Within r2SCAN+rVV10, Ba2CeZnSe5 [Cmc21, no. 36] is found to have an electric field gradient Vzz at Zn of 5.00 ×10²¹ V/m², a Zn-site field-gradient asymmetry parameter of 0.67, an unsigned quadrupole coupling constant (QCC) of Zn of 14.7 MHz and a highest zero-field quadrupole resonance frequency of the Zn nuclei of 4.12 MHz.
Within DFT (r2SCAN), Cu2Au5In [I4/mmm, no. 139] is found to have an electric field gradient Vzz at Cu of 2.27 ×10²¹ V/m², a Cu-site field-gradient asymmetry parameter of 0.26, an unsigned quadrupole coupling constant (QCC) of Cu of 12.1 MHz and a highest zero-field quadrupole resonance frequency of the Cu nuclei of 6.11 MHz.
Li2Tl2IrO6 [C2/m] was studied in DFT (r2SCAN), where its electric field gradient Vzz at Li equals -0.22 ×10²¹ V/m², its Li-site field-gradient asymmetry parameter equals 0.64, its unsigned quadrupole coupling constant (QCC) of Li equals 0.215 MHz, its highest zero-field quadrupole resonance frequency of the Li nuclei equals 0.115 MHz, its electric field gradient Vzz at Tl equals 20.6 ×10²¹ V/m² and its Tl-site field-gradient asymmetry parameter equals 0.05.
Si5O(PO4)6 [R-3] was studied in DFT (r2SCAN), where its electric field gradient Vzz at P equals 3.14 ×10²¹ V/m² and its P-site field-gradient asymmetry parameter equals 0.63.